Crystal, Theory, Remark, Smallest bond length between I of the adsorbate and Zr of the surface [Å], r(F–Si) within the adsorbate [Å], Maximum Si–I bond distance in the adsorbate [Å]
SiF₂I₂ adsorbed on Si-terminated ZrSi₂(021) (axes c < a < b), rev-vdW-DF2, "some starts fell apart, so it may be short-lived", 3.12, 1.60, 2.54